First-principles data

Within rev-vdW-DF2, AlCl₃ on the Al-terminated (100) surface of RuAl (remark: this method missed its lab check on binding energies) is found to have a free energy of adsorption with harmonic vibrational contributions at 200 °C and 10 Pa of -1.23 eV, a free energy of adsorption with harmonic vibrational contributions at 300 °C and 10 Pa of -0.97 eV and a free energy of adsorption with harmonic vibrational contributions at 400 °C and 10 Pa of -0.72 eV.

K_Y in cubic Y₂O₃ (Wyckoff 8a site, 6-fold coordinated by O, mean neighbour distance 2.28 Å) was studied in DD-RSH-CAM, where its most positive stable charge equals 2 e and its q_min (lowest stable charge state) equals -2 e.